First-principles data

Q: What does r2SCAN ΔSCF on r2SCAN+rVV10 geometries give for a surface Mo atom (bonded to 10 Mo, and to C of the adsorbate; level with the adsorbate-free surface's top heavy atom; one of 4 alike) beside reacted CF2 (split into CF (on Mo) and F (on Mo)) on clean Mo(110) (surface coverage 0.89 nm⁻²) (remark: its lab check passed, but had no case like this; other products may be lower)?
A: The core-level Mo 3d5/2 binding energy (from the Fermi level, calibrated to one measured line) is 227.74 eV, the core-level Mo 3d5/2 binding-energy shift (relative to the substrate's own line) is -0.15 eV, the initial-state part of the Mo 3d5/2 shift (relative to the substrate's own line) is -0.11 eV and the final-state (screening) part of the Mo 3d5/2 shift (relative to the substrate's own line) is -0.04 eV.

Q: What does r2SCAN ΔSCF on r2SCAN+rVV10 geometries give for a Mo atom (bonded to 6 C) of intact adsorbed Mo(CO)6 on bare m-HfO2(-111) surface (surface coverage 0.76 nm⁻²) (remark: its lab check passed, but had no case like this; its calibration, in a metal, may not carry over; less sure for a transition metal in a compound)?
A: The core-level Mo 3d5/2 binding energy (from the vacuum level of the adsorbate-free surface, calibrated to one measured line) is 233.15 eV.